First-principles data

- rhombohedral ordered Mg0.5Cd0.5Po (R3m, No. 160): r2SCAN+rVV10 bulk modulus 35 GPa
- monoclinic Bi3AsSe3 (P2_1/m, No. 11): r2SCAN's bands fitted to HSE06's (with spin-orbit coupling) band gap of the bands used, in HSE06 with spin-orbit coupling 0.27 eV
- trigonal Zr6CN2 (P-31m, No. 162): r2SCAN meta-GGA ratio of the second-greatest to the greatest of the three principal plasma energies 0.99, share of sunlight that a flat surface absorbs 51 %, transmittance of daylight through a film 10 nm thick 32 %, plasmonic quality −ε1/ε2 at 633 nm 0.00, reflectance at 633 nm 48 %, contrast of the reflectance between polarisations at 633 nm 0 points
- orthorhombic germanium monoxide (GeO) (P2_12_12_1, No. 19): Boltzmann equation in the hybrid HSE06 share of the lattice thermal conductivity that is tunnelling between modes at 300 K by the Boltzmann equation in HSE06 8.86 %, ratio of the best direction's lattice thermal conductivity to the worst's at 300 K by the Boltzmann equation in HSE06 1.06, lattice thermal conductivity in its worst direction at 300 K by the Boltzmann equation in HSE06 2.68 W/(m K), mean width of the phonons, as a share of their frequency, at 300 K by the Boltzmann equation in HSE06 2.72 %, mean lattice thermal conductivity at 300 K by the Boltzmann equation in HSE06 2.75 W/(m K), mean lattice thermal conductivity in HSE06 at 300 K in grains of 20 nm 1.56 W/(m K)
- tetragonal V3Rh2 (I4/mmm, No. 139): r2SCAN meta-GGA volume 13.5 Å³/atom
- PrNi2Sn2 (I4/mmm), (105) surface, no spin: r2SCAN+rVV10 surface energy 1.14 J/m2
- BaAgGa (P213): r2SCAN meta-GGA density 6.01 g/cm³, energy above competing phases 47 meV/atom, cohesive energy 2.97 eV/atom, states at Fermi level 0.24 per eV per atom
- monoclinic Pb8Ti8O23 (Pm, No. 6): r2SCAN meta-GGA formation energy -2.47 eV/atom
- tetragonal CeIr2P2 (P4/nmm, No. 129): r2SCAN meta-GGA net magnetic moment 0.00 μB/atom
- padmaite (BiPdSe), (210)-oriented surface: r2SCAN+rVV10 surface energy 0.85 J/m2
- monoclinic Ca5ScO6 (C2/m, No. 12): GGA-PBEsol resistivity at 300 K of a square wire 8 nm wide 54.2 μΩ cm
- ZnSc2O4 (Fd-3m): r2SCAN+rVV10 formation energy -3.23 eV/atom